Task: estimate the r2SCAN+rVV10 result for the (100) surface of NdBr2Cl [Pm].
Answer: surface energy 0.24 J/m²

Q: What does r2SCAN+rVV10 give for the (100) surface plane of SnSeS [P2_1/c]?
A: The surface energy is 0.13 J/m².

Q: What does r2SCAN give for the (110) surface plane of TaRu2 intermetallic [Pnma]?
A: The surface energy is 2.95 J/m².

Task: estimate the r2SCAN+rVV10 result for the (141) surface of CuHg2Te3 [Imm2].
Answer: surface energy 0.38 J/m²

Q: What does r2SCAN give for the (103) surface of BaLaGaO4 [P212121]?
A: The surface energy is 1.06 J/m².

Task: estimate the r2SCAN result for the (110) surface of B2 ScAl [Pm-3m].
Answer: surface energy 1.31 J/m²

Q: What does r2SCAN give for the (401) surface of Sr2Ni [C2/m]?
A: The surface energy is 0.40 J/m².

Q: What does r2SCAN give for the (100) surface plane of ordered MgTe0.75S0.25 [Pmm2]?
A: The surface energy is 0.40 J/m².

Q: What does r2SCAN give for the (114) surface of VNi5Cu2 [I4/mmm] (no spin)?
A: The surface energy is 2.21 J/m².

Task: estimate the r2SCAN result for the (010) surface plane of Sc3SbTe2 [Immm].
Answer: surface energy 0.44 J/m²

Q: What does r2SCAN+rVV10 give for the (121) surface plane of AgInSiSe4 [I-4] (remark: may be polar)?
A: The surface energy is 0.68 J/m².

Task: estimate the r2SCAN result for the (331) surface of InAl3As4 [P-43m] (remark: may be polar).
Answer: surface energy 0.95 J/m²